First-principles data

With r2SCAN+rVV10, we obtain for the reaction C3H8(g) → CH(CH3)2* + H* (dissociative adsorption; CH(CH3)2 goes to the Si atom and H to the C atom) at an atom of a step's edge and a top atom bonded to it (bare C and bare Si) on stepped (0001) surface of 4H-SiC (bilayer step height), all other surface sites capped by H (2.62 nm² surface cell) a C-Si distance at the transition state (a bond that the reaction forms) of 2.24 Å, a H-C distance at the transition state (a bond that the reaction forms) of 1.64 Å, a C-H distance at the transition state (a bond that the reaction breaks) of 1.32 Å and a lower bound on the transition state's imaginary frequency of 1132 cm-1.